Simulation summary

Within DFT-PBE, TiZrSe3Te (P2_1/m) (keeping the HfZrSe3Te lattice) is found to have a density of states within about 0.4 eV of the Fermi level of 0.308 states/eV per atom.

Within PET-OMat-S (machine-learned potential), TaMnAl10 (P312) (remark: without LO-TO splitting) is found to have a highest zone-center phonon frequency of 393 cm⁻¹.

Within DFT-PBEsol, TiNb3Li4 (Im-3m) (-1% isotropic strain within the (111) plane) is found to have a lattice constant a of 6.163 Å, a density of 5.028 g/cm³, a mean distance to the nearest neighbour of 2.659 Å, a shortest distance from Li to its first shell of neighbours of 2.659 Å, a longest distance from Li to its first shell of neighbours of 2.699 Å and a strain normal to the (111) plane of 0.699 %.

Within MACE-MPA-0 (machine-learned potential), Ga4AsSb3 (Amm2) (Amm2-type order, 42% pairs of dissimilar atoms) is found to have a formation energy of -0.19 eV per atom.

Within GW (G0W0 from PBE), CaYGaO4 (I4mm) is found to have a calculated band gap of 5.50 eV.

Within DFT-PBE, TiTaWMo (Cmm2) (+1.6% biaxial strain in the (010) plane) is found to have a volume of 16.7 Å³ per atom.

Within DFT-PBEsol, HfZrO4 (P2_1/m) (-1% isotropic strain within the (001) plane) is found to have a calculated band gap of 4.15 eV.

Within rev-vdW-DF2, WMoS3Se (P3m1) (remark: doubtful: it includes the strain energy of another functional's geometry) is found to have a formation energy of -0.89 eV per atom.

Within DFT-PBEsol, Sn6SiO8 (P6_3mc) (ε_biax = -2.4% in the (0001) plane, all other strains zero) is found to have a mean distance to the nearest neighbour of 1.937 Å, a shortest distance from Sn to its first shell of neighbours of 2.066 Å and a longest distance from Sn to its first shell of neighbours of 2.096 Å.

Within DFT-PBE, TiNiGe2 (Pmn2_1) is found to have a density of states within about 0.2 eV of the Fermi level of 0.494 states/eV per atom.

ZrS2 (P21/c) was studied in DFT (LDA), where its hole mass (harmonic mean over directions) equals 0.425 m_e.

Y3Co6Al2 (Im-3m) was studied in DFT-PBE, where its lattice constant a equals 8.892 Å.